DFT results

Crystal, Symmetry, Case, lab value, Functional, Remark, γ_surf [J/m²]
AlInSrTe₄(310) surface, P4/nbm, -, -, r2SCAN, -, 0.29
ZnMg₂SeS₂(110) surface, Cmc2₁, -, -, r2SCAN+rVV10, -, 0.61
Cu₄BaGe₂(0001) surface, R3̄m, -, -, r2SCAN, -, 0.90
CuNi₄La₂Ge₃(103) surface, P4̄m2, spin-paired calculation, -, r2SCAN, -, 1.29
Sr2GeO4, Pna21, (011) surface, -, r2SCAN, -, 0.92
Cd2SnGeP4, I-4, (001) surface, -, r2SCAN+rVV10, -, 0.92
kesterite-type ZnCu₂SiTe₄(102) surface, -, -, -, r2SCAN, -, 0.43
6H-SiC, P63mc, (20-21) surface, SiC (phase not stated): mean surface energy 2.8 J/m² (ceramic), r2SCAN, may be polar, 3.57